When orthorhombic Cd2Mg2SSe3 [Amm2] is calculated with M06-SX, the calculated band gap Eg is 2.67 eV.
When orthorhombic CaIn4La [Imm2] (-3% [100] uniaxial strain) is calculated with BEEF-vdW, the mean atomic volume is 28.9 Å³/atom.
We ran DFT-LDA on Cd3SnSe4 [I-42m] (remark: doubtful: it includes the strain energy of another functional's geometry) and found that its ΔHf is -0.38 eV atom⁻¹.
We ran r²SCAN+D3(BJ) on hexagonal InSnZn6 [P-6m2] and found that its calculated band gap Eg is 0.00 eV.
When rhombohedral CdP2Rb4 [R-3m] is calculated with PBEsol+D3(BJ), the effective mass of electrons is 0.27 m₀.
We ran TASK on MgCd2ZnSe4 [Pm] (at 0.5 GPa) and found that its calculated Eg^dir is 2.684 eV.
We ran PET-MAD-S 1.6 (machine-learned potential) on tetragonal ordered Mg0.5Zn0.5O [P-4m2] (-1% [001] uniaxial strain) and found that its mean atomic volume is 11.8 Å³/atom.
When RbAsS2 [Cc] (+1% biaxial strain in the (010) plane) is calculated with SCAN+rVV10, the ΔE vs. the undeformed cell is 0.755 meV per atom and the mean in-plane stress σ∥ (positive = tensile) is 0.446 GPa.
When ZrTiS4 [Imma] is calculated with SCAN (remark: doubtful: it includes the strain energy of another functional's geometry), the ΔHf is -1.68 eV atom⁻¹.
When InAgCu2Sn8 [I4/mmm] is calculated with r2SCAN meta-GGA, the density of states within about 0.4 eV of the Fermi energy is 0.401 states/eV per atom.
We ran GLLB-SC on β-Ga2Se3 [Cc] and found that its calculated Eg^dir is 2.242 eV. Measurements on it find a band gap of 1.98 eV (β, 300 K, electrical).
We ran PET-OMAD-S (machine-learned potential) on anti-NiAs-type BRh and found that its elastic constant C44 is 141.6 GPa, its ν_VRH is 0.312, its longitudinal wave speed cL in a polycrystal is 6.910 km/s, its polycrystalline transverse sound velocity is 3.609 km/s and its Debye temperature derived from elastic moduli is 559.7 K.